Computed values

Calculations on PtHg (P4/mmm) with isotropic Eliashberg theory in PBEsol yield an isotropic Migdal–Eliashberg critical temperature of 0.0 K.

With isotropic Eliashberg theory in PBEsol, we obtain for ZrP (Fm-3m, No. 225) an isotropic Migdal–Eliashberg critical temperature of 3.8 K.